H* on Si-precovered, Co/Si-terminated CoSi(100) (16.2 Si*/nm²) (1.17 nm² surface supercell) was studied in r2SCAN+rVV10//rev-vdW-DF2 (remark: the same calculation in rev-vdW-DF2 missed its lab check on clean surfaces; the surface itself rearranges; the layer rearranges into a lower form than its reference; the layer is metastable; the slab's lower magnetic state isn't used), where its formation energy (against H2(g)) equals -1.12 eV and its change in adsorption energy from the clean surface (positive if weaker) equals -0.84 eV.
Within RPBE, diffusion of the Si self-interstitial along the Σ11 (113)[1-10] symmetric tilt grain boundary in fluorite NiSi2 (remark: not checked against measurements; the defect's lowest form includes an antisite, and might come apart) is found to have a segregation energy from the same defect in bulk NiSi2 (negative if bound) of -2.83 eV.
Within transition-state theory on HSE06-D3(BJ)//r2SCAN+rVV10, the reaction Ru(tmm)(CO)3 → Ru(tmm)(CO)2* + CO (Ru(tmm)(CO)3 = tricarbonyl(trimethylenemethane)ruthenium) at a full inhibitor layer of ethanol (bound by EtOH + OH* → C2H5O* + H2O; 4.1 per nm²), less one molecule per cell, on amorphous TiO2 surface bearing 4.1 OH groups per nm² (10 Pa gas pressure, 1.46 nm² cell) (remark: not checked against measurements; an unconfirmed saddle; one patch of a glass that a learned potential made; with estimated vibrations) is found to have a log10 of the net rate per site in s⁻¹, ignoring competing reactions (150 °C) of -12.9, a log10 of the net rate per site in s⁻¹, ignoring competing reactions (250 °C) of -10.6 and a log10 of the net rate per site in s⁻¹, ignoring competing reactions (350 °C) of -9.1.
Within RPA@PBEsol//r2SCAN+rVV10, AlMe2Cl adsorbed on hydroxylated monoclinic HfO2(-111), with 2.3 terminal OH, 2.3 bridging OH and 2.3 H2O per nm² (coverage 0.76 per nm², intact) (remark: not checked against measurements; counts from the monomer, though the vapour can be largely dimers; a bond of the surface opens) is found to have an adsorption energy (negative if bound) of -2.00 eV.
SiHMe3 adsorbed on α-cristobalite SiO2(101) with 4.9 Si-CH3 per nm² (coverage 0.61 per nm², intact) was studied in r2SCAN+rVV10, where its deformation energy of the surface equals 0.02 eV, its deformation energy of the adsorbate equals 0.00 eV, its interaction energy of the deformed adsorbate and surface equals -0.31 eV and its nonlocal dispersion term of the adsorption energy equals -0.24 eV.
Within rev-vdW-DF2, an atomic Cl adlayer on Si-terminated C49-TiSi2(021) (a < c < b) (1.36 nm² surface supercell) is found to have a work function (7.4 per nm²) of 5.59 eV and a mean Bader charge per adsorbate (7.4 per nm²) of -0.70 e.
Within harmonic transition-state theory on optB88-vdW//rev-vdW-DF2, OH(ads) → H(ads) + O(ads) on Mo(110) with 8.0 O atoms per nm² preadsorbed (1.12 nm² surface supercell) (remark: the same calculation in rev-vdW-DF2 missed its lab check on clean surfaces' barriers; the layer rearranges into a higher form than its reference, and a lower one may exist) is found to have a log10 of the forward rate constant in s⁻¹ (200 °C) of 1.8, a log10 of the forward rate constant in s⁻¹ (300 °C) of 3.8, a log10 of the forward rate constant in s⁻¹ (400 °C) of 5.2 and a log10 of the backward rate constant in s⁻¹ (300 °C, per site at unit coverages) of -2.0.
polar orthorhombic (Pca21) Hf0.5Zr0.5O2 with Y on 3.12% of the cation sites, Ga on 3.12% of the cation sites and compensating vacancies on 1.56% of the O sites (stress-free, one quasi-random Hf15Zr15YGaO63 cell) was studied in DFT (LDA) (remark: not checked against measurements), where its Hill bulk modulus equals 226 GPa and its Hill shear modulus equals 102 GPa.
the reaction Ru(acac)2(CO)2* → Ru(CH3C(O)CHC(CH2)O)(acac)(CO)2* + H* on Ru(0001) precovered with 1.9 acac per nm² (1.59 nm² cell, acac: acetylacetonate) was studied in harmonic transition-state theory on RPBE//rev-vdW-DF2 (remark: any barrier to entering the layer is left out; may be too fast, as any rise to the separated fragments isn't counted), where its log10 of the reaction probability per collision from the gas (300 °C, if the layer doesn't block it) equals -30.0.
The etch step (*Si)SiH(OH)2 → *SiH + Si(OH)2(g) (Si(OH)2 leaving) on Si(111) with one H on each top Si atom (surface unit cell of 1.15 nm²) was studied in RPBE//r2SCAN+rVV10 (remark: r2SCAN+rVV10 missed its lab check on desorption), where its reaction energy (to the separated products) equals 1.04 eV and its desorption energy of the gaseous product equals -0.11 eV.
Within PBEsol on r2SCAN geometries, substitutional Ag on the N site in ZrN (zirconium nitride) in Fm-3m (chemical-potential range limited by precipitation of the pure elements or by vacancies forming spontaneously, without other compounds as competing phases) (remark: not checked against measurements) is found to have a solution energy (Zr-rich, Ag from bulk Ag) of 4.66 eV and a solution energy (N-rich, Ag from bulk Ag) of 7.63 eV.
Within r2SCAN+rVV10, a free-standing (-111) film of 8 cation layers cut from monoclinic (P21/c) Hf0.5Zr0.5O2 (Hf and Zr in alternate planes, with 4 × (O replaced by 2 F) on each face per 44 Å² cell) (remark: not checked against measurements; the k-mesh can miss a band edge) is found to have an ionisation energy (face with the higher vacuum level) of 9.95 eV, an ionisation energy (face with the lower vacuum level) of 9.64 eV, an electron affinity (face with the higher vacuum level) of 5.62 eV, an electron affinity (face with the lower vacuum level) of 5.31 eV and a theoretical band gap (counting any surface states) of 4.33 eV.
Within scalar-relativistic Hartree-Fock, a single gas-phase pair of neutral C and Tc atoms (lowest electronic state found, head-on collision, vs. center-of-mass energy) (remark: not checked against measurements) is found to have a distance of closest approach (at 1 eV) of 1.374 Å, a distance of closest approach (at 3 eV) of 1.305 Å, a distance of closest approach (at 10 eV) of 1.173 Å, a distance of closest approach (at 30 eV) of 1.011 Å, a distance of closest approach (at 100 eV) of 0.808 Å and a distance of closest approach (at 300 eV) of 0.608 Å.
Within RPBE//rev-vdW-DF2, dissociation of adsorbed SiH2OH into SiHOH* and H* on Si-terminated Mo3Si(110) (remark: the top lies below the separated reactants or products) is found to have an activation barrier from the adsorbed reactant of 0.09 eV.
Within rev-vdW-DF2, cyclo-[CCCHCHCH] on Al-terminated RuAl(100) is found to have a shortest bond from adsorbate C to surface Al of 1.98 Å, a longest C-C bond length within the adsorbate of 1.46 Å and a C-H bond length within the adsorbate of 1.09 Å.
The reaction La-O + NH3 → La-NH2 + H-O of one molecule with one La-O bond in LaAlO3 (amorphous) (for the bond with the lowest-lying transition state identified) was studied in PBE0-D3(BJ) on r2SCAN+rVV10 geometries (remark: barely checked against measurements; a learned potential made the glass; probably about 0.2 eV too low, to judge by coupled cluster on molecules; the search is unsure in glasses with a metal; the attacked bond doesn't fully break), where its activation barrier (from the molecule's lowest state beside the bond) equals 0.45 eV.